First-principles data

Task: estimate the DFT (PBEsol) result for PbHg2MgTe2S2 in C2 (remark: doubtful: the cell and its end members may not have kept one structure).
Answer: mixing enthalpy with respect to I-4 PbHg2MgTe4 and I-4 PbHg2MgS4 0.508 meV atom⁻¹